First-principles data

formula	space group	method	interband ε2 (3 eV)	interband ε2 (5 eV)
YPt6In	P4/mmm	r²SCAN	13	8.1
Ba3Rh4Zn2	C2/m	r²SCAN	14	3.5